First-principles data

cubic molybdenum (space group Im-3m, #229), decohesion at a (100) layer of hafnium atoms substituting for molybdenum, 2.52 Hf per nm² or 1 per 4 primitive cells of the plane, neutral cell, cut between atomic planes 1.58 Å apart; RPBE on rescaled r2SCAN geometries (remark: the same calculation in r2SCAN missed its lab check; may be of another magnetic state); change in relaxed cleavage energy per hafnium atom (energy of segregation from the crystal to the cleaved surface, negative means embrittlement) -0.66 eV; change in relaxed work of separation ΔW<sub>sep</sub>/W<sub>sep</sub>,0 relative to the pure crystal -4.4 %